First-principles data

With vdW-DF3-opt2, we obtain for a neutral Au vacancy (next to 4 Al and 8 Pd) in AlAu3Pd4 (space group I4/mmm, tetragonal) (32-atom cell) a density of states within about 0.4 eV of the Fermi level of 0.401 states/eV per atom.
Calculations on Au at the Ni position (11-fold site) in Ge4HfNi6 (space group P-6m2, hexagonal) (1 in 18) with SCAN+rVV10 yield a density of states within about 0.4 eV of the Fermi level of 0.474 states/eV per atom.
With r2SCAN, we obtain for S at the As position (site 2 of 2) in As5In8N3 (space group I-4m2, tetragonal) (1 in 10) a density of states within about 0.4 eV of the Fermi level of 0.088 states/eV per atom.
With HSEsol, we obtain for Al4Ca2Pd3Pt3 (space group Cmmm, orthorhombic) (remark: doubtful) a density of states within about 0.4 eV of the Fermi level of 0.200 states/eV per atom.
With r2SCAN, we obtain for tI32-BaGe3 a density of states within about 0.4 eV of the Fermi level of 0.405 states/eV per atom, a shear modulus (Hill average) of 33.11 GPa, a Young's modulus (Hill average) of 81.24 GPa, an elastic constant C11 of 79.87 GPa, an elastic constant C12 of 35.52 GPa and an elastic constant C13 of 26.68 GPa.
With PBEsol, we obtain for AgInTe2 (space group Pmn21, orthorhombic) a density of states within about 0.4 eV of the Fermi level of 0.119 states/eV per atom.
Calculations on Re at the Nb position in A15 Nb3Te (1 in 24) with PBEsol yield a density of states within about 0.4 eV of the Fermi level of 0.544 states/eV per atom.
Calculations on Zn at the Pd position (next to 12 Pd) in CoPd3 (space group P4/mmm, tetragonal) (1 in 24) with HSE12s yield a density of states within about 0.4 eV of the Fermi level of 0.301 states/eV per atom, a spin polarisation near the Fermi level of -27.40 % and a largest spin moment on one atom of 2.596 μB.
With r2SCAN, we obtain for Mo at the Zr position in LaN2Zr (space group R-3m, rhombohedral) (1 in 7) a density of states within about 0.4 eV of the Fermi level of 0.278 states/eV per atom.
With r2SCAN+rVV10, we obtain for Sn at the Ga position in Ga4Pd8Y (space group C2/m, monoclinic) (1 in 8) a density of states within about 0.4 eV of the Fermi level of 0.397 states/eV per atom.
With HSE06, we obtain for a neutral Mg vacancy in MgO4Ru (space group Pnc2, orthorhombic) (24-atom cell) a density of states within about 0.4 eV of the Fermi level of 0.184 states/eV per atom.
With HSE06, we obtain for Al16Ir7Ti6 (space group Fm-3m, cubic) a density of states within about 0.4 eV of the Fermi level of 0.411 states/eV per atom.